mBJ run on Sr2HfSnO6 (No. 87) (remark: doubtful) finished: conduction-band effective mass = 0.53 m_e
DFT (PBEsol) run on ordered LuTa0.5Nb0.5O4 (No. 3) finished: conduction-band effective mass = 4.72 m_e
optB88-vdW run on SrO2 (strontium peroxide) (No. 139), on the lattice of BaO2 finished: conduction-band effective mass = 0.92 m_e
DFT (PBE) run on alpha-quartz SiO2 (P3221), +1% uniaxial strain along [0001] finished: conduction-band effective mass = 0.51 m_e [measured: SiO2 (amorphous): electron mass = 0.5 m_e (film, tunnelling effective mass, thermally grown thin oxide, Fowler-Nordheim tunnelling)]
mBJ run on PbZnO2 (No. 99), -1.2% uniaxial strain along [110] finished: conduction-band effective mass = 0.70 m_e
DFT (PBEsol) run on ordered Hf0.5Ti0.5SiO4 (No. 119) (remark: doubtful) finished: conduction-band effective mass = 3.14 m_e
r2SCAN meta-GGA run on Cs2AgYF6 (No. 225), on the lattice of Cs2NaYF6 finished: conduction-band effective mass = 0.50 m_e
r2SCAN+rVV10 run on ordered Sn0.25Ge0.75Se0.625Te0.375 (No. 6) finished: conduction-band effective mass = 0.30 m_e
r2SCAN meta-GGA run on SnHfO4 (No. 113) finished: conduction-band effective mass = 0.43 m_e
DFT (PBEsol) run on ordered In0.8Al0.2N (No. 12), +1% biaxial strain in the (001) plane finished: conduction-band effective mass = 0.10 m_e
DFT (PBEsol) run on ordered ZrGe0.5Si0.5O4 (No. 82), -3.6% uniaxial strain along [001] finished: conduction-band effective mass = 1.75 m_e
DFT (PBEsol) run on ordered AlP0.875As0.125 (No. 8), +2% biaxial strain in the (010) plane (remark: doubtful) finished: conduction-band effective mass = 0.19 m_e